First-principles data

Sc2TiO5 in No. 36; r2SCAN; field gradient Vzz (Ti): 1.98 ×10²¹ V/m²; field gradient's asymmetry (Ti): 0.77; quadrupole coupling size (Ti): 11.8 MHz; highest NQR line (Ti): 2.37 MHz